Calculated properties

amorphous SiO2 with a surface OH density of 4.1 nm⁻², loss peak (mostly the bend of OH bonded to Si) in the infrared difference spectrum (after less before, reacting groups only, field normal to the surface, 20 cm-1 line width) of the step O-H* + SiMe3(OMe) → O-SiMe2(OMe)* + CH4, 1.5 nm² cell
functional: r2SCAN+rVV10
remark: not checked against measurements; one small patch, and a learned potential made the glass; the product may have lower forms
equivalent single-line IR intensity of the bleach (peak-height basis, per cell): 9.2 km/mol